Simulation summary

1. zinc-blende carborundum, iron at the carbon position (FeC), neutral, Fe relaxed off the site, like an interstitial beside a vacancy, 1e20 defects/cm³: HSE06 (partly with r²SCAN force constants) + T-matrix and Boltzmann transport (remark: the same calculation in r2SCAN missed its lab check; from a small supercell, whose images affect the defect strongly) ⟨τph-def⁻¹⟩ at 2 THz (IFC perturbation only) 0.50 ns⁻¹, ⟨τph-def⁻¹⟩ at 3 THz (IFC perturbation only) 3.9 ns⁻¹, ⟨τph-def⁻¹⟩ at 4 THz (IFC perturbation only) 33 ns⁻¹, ⟨τph-def⁻¹⟩ at 6 THz (IFC perturbation only) 78 ns⁻¹, ⟨τph-def⁻¹⟩ at 8 THz (IFC perturbation only) 130 ns⁻¹, ⟨τph-def⁻¹⟩ at 12 THz (IFC perturbation only) 130 ns⁻¹